DFT results

Within r²SCAN+U, CuMnWO$_{6}$ in P4$_{2}$nm is found to have a net magnetic moment of 0.22 μB per atom. Within r²SCAN, UPu3P4 in Pm-3m is found to have a net magnetic moment of 0.00 μB per atom. C$_{10}$H$_{6}$Cl$_{4}$CuF$_{2}$N$_{2}$ in P$\bar{1}$ was studied in r²SCAN+rVV10, where its net magnetic moment equals 0.00 μB per atom. Within r²SCAN, CoZnSb in Pnma is found to have a net magnetic moment of 0.00 μB per atom.